First-principles data

r²SCAN predicts that a Zn atom (neighbours O at 1.95, 1.97 and 2.07 Å; H at 1.71 Å; nearest metal Zn at 2.94 Å; 1.71 Å from the defect) at an O vacancy holding two H (charge 0; as two H on metals; the missing O was bonded to 3 In and 1 Zn; nearest metals In at 2.1 Å, Zn at 2.1 Å, In at 2.2 Å, In at 2.6 Å and Zn at 2.9 Å) in amorphous oxide of In and Zn in the atomic ratio 1:3 (remark: such values missed their lab check; a learned potential made the glass; the sign means little, as η is near 1) has a ⁶⁷Zn quadrupolar coupling constant C_Q of -20.8 MHz and a quadrupolar asymmetry parameter ηQ of 0.90.
r²SCAN+rVV10//rev-vdW-DF2 predicts that the reaction cyclo[C(C)CCHC(CC)CHCH]* → CCHC(CC)CHCHCC* on Ru(0001) (remark: the same calculation in rev-vdW-DF2 missed its lab check) has an energy barrier for the surface reaction from the adsorbed initial state of 1.14 eV.
ωB97M-V/SMD//B3LYP-D4 with no outer waters predicts that the aqueous conversion of [Al(H3SiO4)2(H2O)4]⁺ (octahedral, singlet, ligand bound by 2 O, protonated at O ×6) to [Al(H3SiO4)2(H2O)3]⁺ (trigonal bipyramidal, singlet, ligand bound by 2 O, protonated at O ×6) (balanced by liquid water; ligand, in any protonation state: silicate) (remark: not checked against measurements) has a standard Gibbs free energy change at 25 °C of 8.3 kJ/mol.
r²SCAN predicts that an intact H₂ molecule in the interstitial space of amorphous In–Ga–Zn oxide (In/Ga/Zn = 1/3/2) (mean over sites beside voids) (remark: a learned potential made the glass; not checked against measurements) has a minimum activation energy for one-step splitting of H₂ into one metal-bonded H and one OH group at charge 0 of 0.77 eV and a minimum Ea for one intersite jump of H₂ (q = 0) of 0.95 eV.
RPBE on rescaled r²SCAN geometries gives an unsupported (110) film with a thickness of 1.05 nm, made of RhAl [Pm3̄m, cubic] (5 atomic layers, with 8 F atoms/nm² adsorbed in an ordered layer on the top face, 300 K, current along [001]) (remark: not checked against measurements) a ballistic conductance per unit width at E − EF = -0.2 eV of 9.36 G₀/nm, a ballistic conductance per unit width at E − EF = -0.1 eV of 8.54 G₀/nm, a ballistic conductance per unit width at E − EF = +0.1 eV of 6.71 G₀/nm and a ballistic conductance per unit width at E − EF = +0.2 eV of 6.49 G₀/nm.
r²SCAN-D4//ωB97X-D3(BJ) gives the gas-phase dissociation FeMe2 → FeMe + CH3 (remark: not checked against measurements) a BDE at 0 K of 2.27 eV.
ωB97X-D3(BJ) gives gaseous ScH(OMe)2⁻ (doublet, anion of: hydridodimethoxoscandium) a net Hirshfeld charge on the Sc atom of 0.07 e, a Hirshfeld charge of the monatomic H ligand on the Sc center of -0.29 e, a Hirshfeld q(OMe) per ligand of -0.39 e, a Hirshfeld atomic spin population of scandium of 0.93, a Hirshfeld ρs of the terminal H at the central Sc of 0.01 and a spin population on each methoxido ligand from Hirshfeld analysis of 0.03.
r²SCAN gives the Be_Al defect in AlSb [F4̄3m, cubic] (charge -1) a Be–Sb interatomic distance (4 closest Sb neighbours) of 2.50 Å and a k_stretch(Be–Sb) for the 4 nearest Sb atoms of 3.3 eV/Å².
rev-vdW-DF2//r²SCAN+rVV10 gives the reaction [C2H5O]* + MoCl5 → Cl* + [C2H5O]MoCl4 at a full inhibitor layer of ethanol (bound by EtOH + OH* → C2H5O* + H2O; 3.4 per nm²), less one molecule per cell, on native oxide of molybdenum, modeled as amorphous MoO₃ with 4.1 OH per nm² (1.46 nm² cell) (remark: not checked against measurements; one patch of a glass that a learned potential made) a TS energy relative to separated reactants of -0.53 eV, an activation barrier relative to the adsorbed state of 0.82 eV and an overall reaction energy, separated reactants to separated products of -0.22 eV.
r²SCAN predicts that an In atom (bonded to 6 O; 2.84 Å from the defect) at interstitial H (charge +1; as a hydroxyl; nearest metals Zn at 2.5 Å, In at 2.8 Å, In at 2.8 Å, Ga at 3.0 Å and In at 3.1 Å) in a-InGaZnO₄ model prepared by cooling at 270 K/ps (remark: such values missed their lab check, which had only other elements; a learned potential made the glass; the sign means little, as η is near 1) has a ¹¹⁵In C_Q of -120 MHz and a quadrupolar asymmetry parameter ηQ of 0.99.
scalar-relativistic MP2 predicts that the isolated neutral Mn–Mn diatomic system (lowest electronic state found, head-on collision, by centre-of-mass energy) (remark: not checked against measurements; less sure, as one determinant describes the pair poorly) has a distance of closest approach at 3 eV of 1.823 Å.
CCSD(T)//ωB97X-D3(BJ) predicts that the gas-phase dissociative electron attachment e⁻ + SiH3(OH) → SiH3⁻ + OH (remark: not checked against measurements) has a reaction threshold energy from thermochemistry at 0 K of 3.87 eV.
r²SCAN+rVV10 gives hydroxylated rutile SnO2(110), with 4.7 terminal OH and 4.7 bridging OH per nm², after adsorbing 4.7 HCl per nm² (1.29 nm² cell) (remark: sensitive to the slab's thickness) a ΔE_vac vs. the unmodified surface (referenced to the potential deep in the slab) of 0.65 eV.
r²SCAN on HSE06 geometries predicts that the S_Si-C_Si associate in diamond cubic Si [Fd3̄m, cubic] (charge +1, spin 1/2, about C3v symmetry, nucleus: Si with 1 C at 1.91 Å and 3 Si at 2.37 to 2.41 Å, 1.91 Å from the atom with the most spin, mean of 3 alike) (remark: sensitive to the k-mesh; rough, as it's sensitive to the k-mesh; the isotropic part lacks core polarization) has an A_iso(²⁹Si) of 28.8 MHz and an axial component b of the ²⁹Si hyperfine tensor (A∥ = a + 2b) of 0.93 MHz.
r²SCAN predicts that 4H-SiC (P63mc) with P on 2.78% of the Si sites (1.3×10²¹ cm⁻³) (periodic array of neutral dopants, site beside 4 C (quasi-cubic), at the undoped r2SCAN lattice, a competing form, moved to the site beside 4 C (hexagonal), site symmetry 3m) (remark: not checked against measurements) has a relative energy ΔE with respect to the lowest-energy configuration of site symmetry 3m of 0.05 eV, an average P nearest-neighbor distance of 1.830 Å, a minimum nearest-neighbor bond length d_min of P of 1.828 Å, a maximum P–ligand bond length of 1.836 Å and a deviation of the phosphorus position from the ideal site of 0.01 Å.
scalar-relativistic CCSD(T) predicts that an isolated pair of neutral Be and Kr atoms (lowest electronic state found, relative to the separate atoms) (remark: not checked against measurements) has an interaction energy at a separation of 2.4 Å of 0.739 eV, an interaction energy at a separation of 2.6 Å of 0.475 eV, an interaction energy at a separation of 2.8 Å of 0.292 eV, an interaction energy at a separation of 3 Å of 0.170 eV, an interaction energy at a separation of 3.25 Å of 0.077 eV and an interaction energy at a separation of 3.5 Å of 0.028 eV.